compound, symmetry, theory, result
Sc₆Co₂Ag, Immm, DFT-r2SCAN, mean Bader charge on scandium atoms 1.17 e; mean Bader charge on cobalt atoms -2.31 e; mean Bader charge on silver atoms -2.40 e
CaNiPt₂, R3̄m, DFT-r2SCAN, mean Bader charge on calcium atoms 1.42 e; mean Bader charge on nickel atoms 0.12 e; mean Bader charge on platinum atoms -0.77 e
SrYbF5, C2/c, DFT-r2SCAN, mean Bader charge on strontium atoms 1.75 e; mean Bader charge on ytterbium atoms 2.34 e; mean Bader charge on fluorine atoms -0.82 e
ZnAl2O4 spinel, Fd-3m, DFT-r2SCAN, mean Bader charge on zinc atoms 1.33 e; mean Bader charge on aluminum atoms 2.59 e; mean Bader charge on oxygen atoms -1.63 e
CrH₂Br₆, C2/c, r2SCAN+U+rVV10, mean Bader charge on chromium atoms 1.48 e; mean Bader charge on hydrogen atoms 0.19 e; mean Bader charge on bromine atoms -0.31 e
C₁₃H₉N₃O₅, P2₁, r2SCAN+rVV10, mean Bader charge on carbon atoms 0.18 e; mean Bader charge on hydrogen atoms 0.16 e; mean Bader charge on oxygen atoms -0.64 e; mean Bader charge on nitrogen atoms -0.20 e
Ba₄CePu₃O₁₂, Cm, r2SCAN+U, mean Bader charge on barium atoms 1.58 e; mean Bader charge on cerium atoms 2.34 e; mean Bader charge on plutonium atoms 2.40 e; mean Bader charge on oxygen atoms -1.32 e
Fe₂Ti₃Nb(PO₄)₆, P1, r2SCAN+U, mean Bader charge on iron atoms 1.51 e; mean Bader charge on titanium atoms 2.28 e; mean Bader charge on niobium atoms 2.69 e; mean Bader charge on phosphorus atoms 3.90 e; mean Bader charge on oxygen atoms -1.50 e